First-principles data

With r2SCAN+U shifted to the HSE06 gap, we obtain for K3Sr2MoO6 in C2/m, monoclinic a theoretical absorption onset energy minus bandgap of 0.02 eV, a photon energy hν at the 10 per micron onset of direct absorption of 3.94 eV, an α_dir(589 nm) of 3.3 per μm and an ideal solar conversion efficiency of a 0.5 micron thick PV cell without phonon-assisted absorption of 7.5 %. With r2SCAN shifted to the HSE06 gap, we obtain for RbCoIrS3 in P21/m a theoretical absorption onset energy minus bandgap of 0.02 eV, a photon energy hν at the 10 per micron onset of direct absorption of 2.41 eV, an α_dir(589 nm) of 0.00 per μm and an ideal solar conversion efficiency of a 0.5 micron thick PV cell without phonon-assisted absorption of 19.1 %. With r2SCAN shifted to the HSE06 gap, we obtain for TbAgSe2 in I41md (remark: 4f levels left out) a theoretical absorption onset energy minus bandgap of 1.14 eV, a photon energy hν at the 10 per micron onset of direct absorption of 3.11 eV, an α_dir(589 nm) of 0.00 per μm and an ideal solar conversion efficiency of a 0.5 micron thick PV cell without phonon-assisted absorption of 5.2 %. With r2SCAN+rVV10 shifted to the HSE06 gap, we obtain for SrSn4Se5 in Immm, orthorhombic a theoretical absorption onset energy minus bandgap of 0.14 eV, a photon energy hν at the 10 per micron onset of direct absorption of 1.28 eV, an α_dir(589 nm) of 53 per μm and an ideal solar conversion efficiency of a 0.5 micron thick PV cell without phonon-assisted absorption of 10.5 %. Calculations on Na3Cd2NpS6 in C2/m with r2SCAN shifted to the HSE06 gap yield a theoretical absorption onset energy minus bandgap of 0.15 eV, a photon energy hν at the 10 per micron onset of direct absorption of 1.96 eV, an α_dir(589 nm) of 13 per μm and an ideal solar conversion efficiency of a 0.5 micron thick PV cell without phonon-assisted absorption of 26.3 %. With r2SCAN shifted to the HSE06 gap, we obtain for Ca2AgScSe4 in P2/m, monoclinic a theoretical absorption onset energy minus bandgap of 1.10 eV, a photon energy hν at the 10 per micron onset of direct absorption of 2.65 eV, an α_dir(589 nm) of 0.25 per μm and an ideal solar conversion efficiency of a 0.5 micron thick PV cell without phonon-assisted absorption of 10.4 %. With r2SCAN+U shifted to the HSE06 gap, we obtain for SrCr(PO4)2 in P-1, triclinic a theoretical absorption onset energy minus bandgap of 0.05 eV, a photon energy hν at the 10 per micron onset of direct absorption of 2.52 eV, an α_dir(589 nm) of 5.0 per μm and an ideal solar conversion efficiency of a 0.5 micron thick PV cell without phonon-assisted absorption of 25.8 %. Calculations on CsIrO4 in C2/c, monoclinic with r2SCAN shifted to the HSE06 gap yield a theoretical absorption onset energy minus bandgap of 0.14 eV, a photon energy hν at the 10 per micron onset of direct absorption of 3.12 eV, an α_dir(589 nm) of 2.0 per μm and an ideal solar conversion efficiency of a 0.5 micron thick PV cell without phonon-assisted absorption of 16.0 %. Calculations on Rb11O5Br in C2/m, monoclinic with r2SCAN+rVV10 shifted to the HSE06 gap yield a theoretical absorption onset energy minus bandgap of 0.32 eV, a photon energy hν at the 10 per micron onset of direct absorption of 2.38 eV, an α_dir(589 nm) of 4.7 per μm and an ideal solar conversion efficiency of a 0.5 micron thick PV cell without phonon-assisted absorption of 20.9 %. Calculations on LaCu2PuO2Te2 in P4mm, tetragonal with r2SCAN shifted to the HSE06 gap yield a theoretical absorption onset energy minus bandgap of 0.03 eV, a photon energy hν at the 10 per micron onset of direct absorption of 3.56 eV, an α_dir(589 nm) of 4.5 per μm and an ideal solar conversion efficiency of a 0.5 micron thick PV cell without phonon-assisted absorption of 23.7 %. Calculations on Cs2VIBr5 in I4mm, tetragonal with r2SCAN+U+rVV10 shifted to the HSE06 gap yield a theoretical absorption onset energy minus bandgap of 0.26 eV, a photon energy hν at the 10 per micron onset of direct absorption of 1.76 eV, an α_dir(589 nm) of 6.8 per μm and an ideal solar conversion efficiency of a 0.5 micron thick PV cell without phonon-assisted absorption of 25.5 %. Calculations on Nb2Rh2GaSb in I-42d with r2SCAN shifted to the HSE06 gap yield a theoretical absorption onset energy minus bandgap of 0.35 eV, a photon energy hν at the 10 per micron onset of direct absorption of 1.89 eV, an α_dir(589 nm) of 24 per μm and an ideal solar conversion efficiency of a 0.5 micron thick PV cell without phonon-assisted absorption of 22.9 %. With r2SCAN shifted to the HSE06 gap, we obtain for Y2PdO4 in Pbca, orthorhombic a theoretical absorption onset energy minus bandgap of 0.72 eV, a photon energy hν at the 10 per micron onset of direct absorption of 2.76 eV, an α_dir(589 nm) of 0.58 per μm and an ideal solar conversion efficiency of a 0.5 micron thick PV cell without phonon-assisted absorption of 13.7 %. With r2SCAN+rVV10 shifted to the HSE06 gap, we obtain for Sn(SH)I in C2/m, monoclinic a theoretical absorption onset energy minus bandgap of 0.26 eV, a photon energy hν at the 10 per micron onset of direct absorption of 3.14 eV, an α_dir(589 nm) of 0.00 per μm and an ideal solar conversion efficiency of a 0.5 micron thick PV cell without phonon-assisted absorption of 14.3 %. Calculations on Ba2GeSb4S10 in P4_2/mbc, tetragonal with r2SCAN+rVV10 shifted to the HSE06 gap yield a theoretical absorption onset energy minus bandgap of 0.58 eV, a photon energy hν at the 10 per micron onset of direct absorption of 3.16 eV, an α_dir(589 nm) of 0.00 per μm and an ideal solar conversion efficiency of a 0.5 micron thick PV cell without phonon-assisted absorption of 10.4 %. Calculations on PdIrF6 in P-31c, trigonal with r2SCAN shifted to the HSE06 gap yield a theoretical absorption onset energy minus bandgap of 0.08 eV, a photon energy hν at the 10 per micron onset of direct absorption of 2.36 eV, an α_dir(589 nm) of 1.9 per μm and an ideal solar conversion efficiency of a 0.5 micron thick PV cell without phonon-assisted absorption of 17.4 %. With r2SCAN+rVV10 shifted to the HSE06 gap, we obtain for Cs3KAg2Sb2 in Pm a theoretical absorption onset energy minus bandgap of 0.23 eV, a photon energy hν at the 10 per micron onset of direct absorption of 2.36 eV, an α_dir(589 nm) of 1.5 per μm and an ideal solar conversion efficiency of a 0.5 micron thick PV cell without phonon-assisted absorption of 22.1 %. Calculations on Cs3Cr2SnCl9 in C2, monoclinic with r2SCAN+U+rVV10 shifted to the HSE06 gap yield a theoretical absorption onset energy minus bandgap of 0.06 eV, a photon energy hν at the 10 per micron onset of direct absorption of 2.72 eV, an α_dir(589 nm) of 0.00 per μm and an ideal solar conversion efficiency of a 0.5 micron thick PV cell without phonon-assisted absorption of 17.9 %. With r2SCAN shifted to the HSE06 gap, we obtain for CaYAsS in R3m, rhombohedral a theoretical absorption onset energy minus bandgap of 0.80 eV, a photon energy hν at the 10 per micron onset of direct absorption of 2.17 eV, an α_dir(589 nm) of 8.7 per μm and an ideal solar conversion efficiency of a 0.5 micron thick PV cell without phonon-assisted absorption of 12.2 %. With r2SCAN+U shifted to the HSE06 gap, we obtain for LiFePtO4 in Imma, orthorhombic a theoretical absorption onset energy minus bandgap of 0.13 eV, a photon energy hν at the 10 per micron onset of direct absorption of 3.99 eV, an α_dir(589 nm) of 0.00 per μm and an ideal solar conversion efficiency of a 0.5 micron thick PV cell without phonon-assisted absorption of 5.0 %. Calculations on TlWOCl4 in C2/m, monoclinic with r2SCAN+U+rVV10 shifted to the HSE06 gap yield a theoretical absorption onset energy minus bandgap of 1.59 eV, a photon energy hν at the 10 per micron onset of direct absorption of 2.56 eV, an α_dir(589 nm) of 0.60 per μm and an ideal solar conversion efficiency of a 0.5 micron thick PV cell without phonon-assisted absorption of 10.3 %. With r2SCAN+U shifted to the HSE06 gap, we obtain for CeEu2TaO6 in P21/c a theoretical absorption onset energy minus bandgap of 0.06 eV, a photon energy hν at the 10 per micron onset of direct absorption of 2.38 eV, an α_dir(589 nm) of 0.00 per μm and an ideal solar conversion efficiency of a 0.5 micron thick PV cell without phonon-assisted absorption of 18.0 %. Calculations on K4CdP2 in R-3m, rhombohedral with r2SCAN+rVV10 shifted to the HSE06 gap yield a theoretical absorption onset energy minus bandgap of 0.69 eV, a photon energy hν at the 10 per micron onset of direct absorption of 2.60 eV, an α_dir(589 nm) of 0.40 per μm and an ideal solar conversion efficiency of a 0.5 micron thick PV cell without phonon-assisted absorption of 14.0 %. Calculations on Na2Nb2MoS6 in R32, rhombohedral with r2SCAN shifted to the HSE06 gap yield a theoretical absorption onset energy minus bandgap of 0.20 eV, a photon energy hν at the 10 per micron onset of direct absorption of 2.34 eV, an α_dir(589 nm) of 7.4 per μm and an ideal solar conversion efficiency of a 0.5 micron thick PV cell without phonon-assisted absorption of 25.3 %. Calculations on Na2AgTcF8 in Cmmm, orthorhombic with r2SCAN shifted to the HSE06 gap yield a theoretical absorption onset energy minus bandgap of 0.03 eV, a photon energy hν at the 10 per micron onset of direct absorption of 2.29 eV, an α_dir(589 nm) of 0.00 per μm and an ideal solar conversion efficiency of a 0.5 micron thick PV cell without phonon-assisted absorption of 17.0 %. Calculations on HgBeSe2 in P-4m2, tetragonal with r2SCAN shifted to the HSE06 gap yield a theoretical absorption onset energy minus bandgap of 0.04 eV, a photon energy hν at the 10 per micron onset of direct absorption of 2.60 eV, an α_dir(589 nm) of 3.9 per μm and an ideal solar conversion efficiency of a 0.5 micron thick PV cell without phonon-assisted absorption of 30.2 %. Calculations on RbMoBr6 in C2/c, monoclinic with r2SCAN+U+rVV10 shifted to the HSE06 gap yield a theoretical absorption onset energy minus bandgap of 0.03 eV, a photon energy hν at the 10 per micron onset of direct absorption of 1.20 eV, an α_dir(589 nm) of 21 per μm and an ideal solar conversion efficiency of a 0.5 micron thick PV cell without phonon-assisted absorption of 31.3 %. With r2SCAN+rVV10 shifted to the HSE06 gap, we obtain for Tl2Ac2US6 in C2/m a theoretical absorption onset energy minus bandgap of 0.14 eV, a photon energy hν at the 10 per micron onset of direct absorption of 4.34 eV, an α_dir(589 nm) of 0.00 per μm and an ideal solar conversion efficiency of a 0.5 micron thick PV cell without phonon-assisted absorption of 3.9 %. Calculations on AgRe2O8 in P-1, triclinic with r2SCAN+rVV10 shifted to the HSE06 gap yield a theoretical absorption onset energy minus bandgap of 0.31 eV, a photon energy hν at the 10 per micron onset of direct absorption of 3.37 eV, an α_dir(589 nm) of 0.00 per μm and an ideal solar conversion efficiency of a 0.5 micron thick PV cell without phonon-assisted absorption of 9.2 %. With r2SCAN+rVV10 shifted to the HSE06 gap, we obtain for C16H10ClCuN5O in P-1, triclinic a theoretical absorption onset energy minus bandgap of 0.25 eV, a photon energy hν at the 10 per micron onset of direct absorption of 2.68 eV, an α_dir(589 nm) of 0.00 per μm and an ideal solar conversion efficiency of a 0.5 micron thick PV cell without phonon-assisted absorption of 11.4 %. With r2SCAN shifted to the HSE06 gap, we obtain for SrGe7P12 in R-3, rhombohedral a theoretical absorption onset energy minus bandgap of 0.15 eV, a photon energy hν at the 10 per micron onset of direct absorption of 2.27 eV, an α_dir(589 nm) of 4.9 per μm and an ideal solar conversion efficiency of a 0.5 micron thick PV cell without phonon-assisted absorption of 24.9 %. With r2SCAN+rVV10 shifted to the HSE06 gap, we obtain for C12H14I2N2 in P2_1/c, monoclinic a theoretical absorption onset energy minus bandgap of 0.04 eV, a photon energy hν at the 10 per micron onset of direct absorption of 2.11 eV, an α_dir(589 nm) of 8.9 per μm and an ideal solar conversion efficiency of a 0.5 micron thick PV cell without phonon-assisted absorption of 16.9 %.